Bi2Te3-type indium(III) telluride [R-3m, #166] by DFT-LDA => density of states within about 0.2 eV of the Fermi energy 0.335 states/eV per atom
ZrMnGe [Pnma], (010) surface, 5.6 Å film by GGA-PBEsol => density of states within about 0.2 eV of the Fermi energy 0.954 states/eV per atom, spin polarisation of the electronic states near the Fermi level -3.29 %, maximum site-projected spin moment 3.138 μ_B
RhTi$_{7}$ [Immm, #71], (010) surface plane, d$_{slab}$ = 11.2 Å by GGA-PBEsol => density of states within about 0.2 eV of the Fermi energy 1.501 states/eV per atom
MgRh$_{5}$Ta$_{4}$ [P4/mmm, #123] by DFT-LDA => density of states within about 0.2 eV of the Fermi energy 0.806 states/eV per atom
V3Mo [Cmcm] by EV93 => density of states within about 0.2 eV of the Fermi energy 1.342 states/eV per atom
CoFeNi, (001)-oriented film, about 11 Å thick, orientation given in the ordered crystal's axes, with aluminum in place of the outermost iron by HISS (remark: doubtful: the cells may be in different spin or electronic states, so their differences needn't come from the stated change) => density of states within about 0.2 eV of the Fermi energy 0.196 states/eV per atom, spin polarisation of the electronic states near the Fermi level 37.94 %
Al$_{2}$CaPd$_{4}$Y [P-6m2, #187] by DFT-LDA => density of states within about 0.2 eV of the Fermi energy 0.511 states/eV per atom
Ag2Cu3 [P4/mmm], (101) surface, 8.3 Å film by GGA-PBEsol (remark: doubtful) => density of states within about 0.2 eV of the Fermi energy 0.352 states/eV per atom
As$_{3}$Ca$_{2}$Pd$_{6}$ [P-62m, #189], (10-10) surface plane, d$_{slab}$ = 18.9 Å by rev-vdW-DF2 => density of states within about 0.2 eV of the Fermi energy 0.348 states/eV per atom
CaPt$_{5}$Y$_{4}$ [P4/mmm, #123], (101) surface plane, d$_{slab}$ = 13.5 Å by HSE => density of states within about 0.2 eV of the Fermi energy 0.482 states/eV per atom
gadolinium cuprate (Gd$_{2}$CuO$_{4}$) [I4/mmm, #139] by GGA-PBEsol => density of states within about 0.2 eV of the Fermi energy 0.108 states/eV per atom, spin polarisation of the electronic states near the Fermi level 9.12 %, maximum site-projected spin moment 6.769 μ_B
LaPtGa2Al [Imm2], (100) surface, 17.0 Å film by HSE => density of states within about 0.2 eV of the Fermi energy 0.478 states/eV per atom
LiO3 [Imm2], (010) surface, 12.4 Å film by r²SCAN => density of states within about 0.2 eV of the Fermi energy 0.192 states/eV per atom
Zr4Se3Te5 [Pm], sheet, 1 layer by DFT-LDA => density of states within about 0.2 eV of the Fermi energy 0.226 states/eV per atom
Ge$_{2}$Te$_{3}$ [R-3m, #166], (11-20) surface plane, d$_{slab}$ = 8.1 Å by GGA-PBEsol => density of states within about 0.2 eV of the Fermi energy 0.294 states/eV per atom
BaLa$_{2}$Zn$_{3}$ [P4/mmm, #123] by HSE => density of states within about 0.2 eV of the Fermi energy 0.610 states/eV per atom